Simulation summary

α-Ga<sub>2</sub>O<sub>3</sub>, Fe<sub>i</sub>
functional: r²SCAN
remark: this charge state isn't settled
nearest-neighbor Fe-O distance (charge state +5): 1.79 Å
nearest-neighbor Fe-O distance (charge state +2): 2.05 Å

cubic SrTiO<sub>3</sub>, Fe<sub>Ti</sub>
functional: r²SCAN
nearest-neighbor Fe-O distance (charge state +1): 1.86 Å
distance of the Fe atom from the lattice site, charge +1: 0.00 Å
nearest-neighbor Fe-O distance (charge state -2): 2.00 Å
distance of the Fe atom from the lattice site, charge -2: 0.01 Å